First-principles data

Task: estimate the TASK result for In2BiSbO8 (Immm).
Answer: orientationally averaged effective hole mass (harmonic average) 1.586 m_0

Q: What does optB88-vdW give for CuIrSiS4 (#74) (remark: doubtful)?
A: The orientationally averaged effective hole mass (harmonic average) is 0.986 m_0.